CdTe in #216, under (110)[1-10] shear, all other stress components relaxed / r2SCAN (remark: past the first instability in r2SCAN) / stiffness of the softest long-wavelength acoustic wave (at 49% shear strain): 0.8 GPa / stiffness of the softest long-wavelength acoustic wave (at 56% shear strain): -10.6 GPa
InAs in #216, under (110)[001] shear, all other stress components relaxed / r2SCAN / stiffness of the softest long-wavelength acoustic wave (at 26.2% shear strain): 1.8 GPa